orthorhombic C₂SiTi (space group Pmc2₁, orthorhombic)
functional: TM
calculated energy gap between occupied and unoccupied states: 0.000 eV

LiH2N, neutral H vacancy in a sheet, 48-atom cell
functional: PBEsol
conduction band minimum below the vacuum level: 3.93 eV

hexagonal Ga₃Ir₂Mg₃Rh (101̄0) (space group P6̄2m, hexagonal), film 6.3 angstroms in thickness
functional: MS1
near-Fermi-level density of states (DOS, window half-width ≈ 0.2 eV): 0.414 states/eV per atom

orthorhombic Pd₄V₃ (space group Cmmm, orthorhombic)
functional: r2SCAN
near-Fermi-level density of states (DOS, window half-width ≈ 0.4 eV): 0.871 states/eV per atom

orthorhombic TaTe₅ (space group Cmcm, orthorhombic), neutral V_{Te} (6-fold site), 36-atom host supercell
functional: TM
near-Fermi-level density of states (DOS, window half-width ≈ 0.4 eV): 0.424 states/eV per atom

hexagonal Ag₃InZn₃ (0001) (space group P6₃/m, hexagonal), film 11.6 angstroms in thickness
functional: HSE12s
remark: doubtful: it includes the strain energy of another functional's geometry
surface energy: 0.67 J/m²

MnCo3Se4 (space group P-43m), neutral Se-on-Co antisite, 32-atom cell
functional: HSE06
remark: doubtful
net spin magnetisation per cell: 7 Bohr magnetons
largest single-site spin moment (m_max): 4.192 Bohr magnetons

trigonal AsIn₄P₂Sb (space group P3m1, trigonal), Ge_{In} (next to 3 P and 1 Sb), substituted fraction x = 1/16
functional: SCAN+rVV10
remark: doubtful: the moment doesn't fit the electron count, so bands are partly filled on this k-mesh
calculated energy gap between occupied and unoccupied states: 0.000 eV

cubic Co₂FeGa (space group Fm3̄m, cubic), Al_{Ga}, substituted fraction x = 1/8
functional: r2SCAN
cell parameter a: 5.670 angstrom
average distance from the dopant site to its 8 nearest neighbors: 2.451 angstrom
ΔV/V (per-atom volumes): -0.073 %

PbHfO3 (space group Ima2), neutral O vacancy (2-fold site), 30-atom cell, from the pure elements
functional: r²SCAN+rVV10
formation enthalpy: 5.58 eV

triclinic S₅Se₃Sn₃Ti (space group P1, triclinic), neutral V_{S} (site 5 of 5), 24-atom host supercell
functional: rVV10
near-Fermi-level density of states (DOS, window half-width ≈ 0.4 eV): 0.241 states/eV per atom

Mg2CdN2 (space group I4/mmm), (110) surface, 8.8 Å film
functional: vdW-DF3-opt1
remark: doubtful: it includes the strain energy of another functional's geometry
surface energy: 0.74 J/m²